When solid MnSn(CO)5Cl3 (molecular crystal, space group P21/c, 8 formula units per primitive cell) is calculated with r2SCAN-D4//rev-vdW-DF2 (remark: the same calculation in rev-vdW-DF2 missed its lab check on differences between like compounds; melting and decomposition are ignored; this method overstates metal-organics' vapor pressures, on average over tenfold; a very soft mode may overstate the entropy and pressure), the log10 of the vapor pressure in Pa (25 °C) is 0.0, the log10 of the vapor pressure in Pa (75 °C) is 2.4, the log10 of the vapor pressure in Pa (125 °C) is 4.1 and the sublimation temperature at a vapor pressure of 1 Torr is 342 K.

When solid Mn(C5H5)(C3H2F2)(CO)2 (C3H2F2 has SMILES C=C=C(F)F) (molecular crystal, space group P-1, 2 formula units per primitive cell) is calculated with r2SCAN+rVV10//rev-vdW-DF2 (remark: the same calculation in rev-vdW-DF2 missed its lab check on differences between like compounds; melting and decomposition are ignored), the log10 of the vapor pressure in Pa (0 °C) is -2.6, the log10 of the vapor pressure in Pa (25 °C) is -1.0, the log10 of the vapor pressure in Pa (50 °C) is 0.3, the log10 of the vapor pressure in Pa (100 °C) is 2.4 and the sublimation temperature at a vapor pressure of 1 Torr is 367 K.

We ran PBE0-D4//rev-vdW-DF2 on solid Ga(C7H14NOS)3 (C7H14NOS has SMILES CC(C)N(C(=O)[S-])C(C)C) (hypothetical molecular crystal built by substitution into the In analogue's structure, P-1, 2 f.u. per primitive cell) (remark: the same calculation in rev-vdW-DF2 missed its lab check on differences between like compounds; melting and decomposition are ignored; this method overstates metal-organics' vapor pressures, on average over tenfold; the molecule's bonding changes as it leaves the crystal) and found that its log10 of the vapor pressure in Pa (25 °C) is -5.1, its log10 of the vapor pressure in Pa (175 °C) is 3.5, its log10 of the vapor pressure in Pa (225 °C) is 5.1, its log10 of the vapor pressure in Pa (275 °C) is 6.5 and its sublimation temperature at a vapor pressure of 1 Torr is 415 K.

When solid Fe(C7H6N)(C5H5) (C7H6N has SMILES N#CC[c-]1cccc1) (molecular solid, space group: P21/c, formula units per primitive cell: 4) is calculated with rev-vdW-DF2 (remark: this method missed its lab check on differences between like compounds; melting and decomposition are ignored; this method overstates metal-organics' vapor pressures, on average over tenfold; this functional's sublimation energies depend on the pseudopotentials), the log10 of the vapor pressure in Pa (25 °C) is -1.7, the log10 of the vapor pressure in Pa (50 °C) is -0.3, the log10 of the vapor pressure in Pa (100 °C) is 1.8, the log10 of the vapor pressure in Pa (150 °C) is 3.5 and the sublimation temperature at a vapor pressure of 1 Torr is 381 K.

When solid In(tBu)3 (molecular solid, space group: P21/c, formula units per primitive cell: 4) is calculated with PBE0-D4//rev-vdW-DF2 (remark: the same calculation in rev-vdW-DF2 missed its lab check on differences between like compounds; melting and decomposition are ignored; this method overstates metal-organics' vapor pressures, on average over tenfold; a very soft mode may overstate the entropy and pressure), the log10 of the vapor pressure in Pa (0 °C) is 2.7, the log10 of the vapor pressure in Pa (25 °C) is 3.9, the log10 of the vapor pressure in Pa (50 °C) is 4.9, the log10 of the vapor pressure in Pa (100 °C) is 6.5 and the sublimation temperature at a vapor pressure of 1 Torr is 264 K.

When solid Hf(C6H10NO)2(NEt2)2 (C6H10NO has SMILES CN=C(C)C=C(C)[O-]) (hypothetical molecular crystal built by substitution into the Zr analogue's structure, C2/c, 2 f.u. per primitive cell) is calculated with PBE0-D4//rev-vdW-DF2 (remark: the same calculation in rev-vdW-DF2 missed its lab check on differences between like compounds; melting and decomposition are ignored; this method overstates metal-organics' vapor pressures, on average over tenfold), the log10 of the vapor pressure in Pa (25 °C) is -0.5, the log10 of the vapor pressure in Pa (100 °C) is 3.3, the log10 of the vapor pressure in Pa (150 °C) is 5.1, the log10 of the vapor pressure in Pa (200 °C) is 6.5 and the sublimation temperature at a vapor pressure of 1 Torr is 345 K.